DFT results

Formula; Space group; Case; Functional; Average DOS within approximately ±0.2 eV of the Fermi level [states/eV per atom]
tetragonal W2Mo; #139; (100) surface plane, thickness t = 11.0 Å; DFT (LDA); 0.950